DFT results

gaseous MnEt(CO)5⁺ (doublet, cation of: pentacarbonyl(ethyl)manganese) was studied in ωB97X-D3(BJ), where its Mn Hirshfeld charge equals 0.04 e, its charge on the ethyl moiety from Hirshfeld population analysis equals 0.17 e, its lowest carbonyl ligand Hirshfeld charge q(CO) equals 0.13 e, its highest sum of the C and O Hirshfeld charges within one carbonyl ligand equals 0.19 e, its unpaired spin population on manganese from Hirshfeld analysis equals 0.55 and its Hirshfeld spin pop. on Et equals 0.42.